| crystal | symmetry | case | theory | remark | result |
|---|---|---|---|---|---|
| tantalum mononitride | P-6m2, no. 187 | cleavage through a sheet of C on N sites in the (10-10) plane, WC-type lattice, C density 2.95 nm⁻² or 1 in 4 primitive plane cells, charge-neutral cell, cut between atomic layers 1.70 Å apart, exposing N on one side and Ta on the other | r2SCAN | r2SCAN probably overstates the clean faces' magnetism; the guest affects this cut only indirectly | normal traction T_n at rigid opening δ = 0.25 Å 45.5 GPa; normal traction T_n at rigid opening δ = 0.45 Å 56.1 GPa; normal traction T_n at rigid opening δ = 0.52 Å 56.8 GPa; normal traction T_n at rigid opening δ = 0.65 Å 55.5 GPa; normal traction T_n at rigid opening δ = 0.9 Å 47.4 GPa; normal traction T_n at rigid opening δ = 1.4 Å 13.9 GPa |
| Si3N4 | P63/m | cleavage on the (11-21) plane, β-Si3N4-type structure, cut between atomic planes 0.52 Å apart, with Si outermost on both sides | r2SCAN | - | normal traction T_n at rigid opening δ = 0.15 Å 38.2 GPa; normal traction T_n at rigid opening δ = 0.3 Å 58.1 GPa; normal traction T_n at rigid opening δ = 0.45 Å 66.7 GPa; normal traction T_n at rigid opening δ = 0.56 Å 68.2 GPa; normal traction T_n at rigid opening δ = 0.6 Å 68.1 GPa; normal traction T_n at rigid opening δ = 0.8 Å 63.6 GPa |